{"compound": "La2NiP2", "space_group": "I4/mmm", "system": "+3% biaxial strain in the (100) plane, other dimensions held", "method": "r²SCAN", "remark": "without LO-TO splitting", "maximum zone-center phonon frequency (no LO-TO splitting) [cm-1]": 379}
{"compound": "MoSi2-type Au2Al", "space_group": "I4/mmm", "system": "+2% biaxial strain in the (110) plane", "method": "HSE06", "remark": "doubtful", "elastic strain energy [meV per atom]": 4.477}
{"compound": "2H-TaS₂", "system": "+3% uniaxial strain along [11-20]", "method": "HSE06+D3(BJ)", "DOS near E_F (about ±0.2 eV) [states/eV per atom]": 0.589, "elastic strain energy [meV per atom]": 9.196, "tension-positive uniaxial stress [GPa]": 5.476}
{"compound": "trigonal Mo₄CuAl₃", "space_group": "P3m1, No. 156", "method": "HSE06", "calculated E_gap [eV]": 0.00}